At the r2SCAN level, Pt2ZnSn4 [R-3m, No. 166] (with the lattice vectors of Pt2AuSn4) shows a density of electronic states g(E) within roughly 0.2 eV on either side of the Fermi level of 0.328 states/eV per atom.
According to HSE06, Ba3ZrTi2O9 [Amm2] (-1% biaxial strain in the (001) plane) has a computed bandgap energy of 3.6 eV.
At the LDA level, C14H14N4S4 [P-1, No. 2] (remark: doubtful: the gap is so narrow that the bands may be crossed or inverted) shows a computed direct band gap of 0.075 eV.
At the r2SCAN level, SnCd6S3Se4 [R3m, No. 160] shows a cell volume per atom of 22 A^3/atom.
At the r2SCAN level, RuNi3Ge2Si2 [Amm2, No. 38] shows an E_form of -0.3 eV/atom.
According to TM, Sc2FeCo3 [R-3m, No. 166] has a magnetic moment per atom of 0.8 μ_B/atom.
At the r2SCAN level, Nb2Ru3Mo4 [P-3m1, No. 164] shows a cell volume per atom of 16 A^3/atom.
According to PET-OMAD-S (machine-learned potential), Sr8InN4 [R-3m, No. 166] (remark: without LO-TO splitting) has a highest-frequency Γ mode without LO–TO splitting of 380 1/cm.